Computed values

Q: What does r²SCAN give for ZrMoCS in P3m1 (P3m1 order with 50% unlike pairs) (remark: doubtful: it includes the strain energy of another functional's geometry)?
A: The configurational energy relative to the ordered P-6m2 structure containing 100% unlike pairs is 12.17 meV per atom.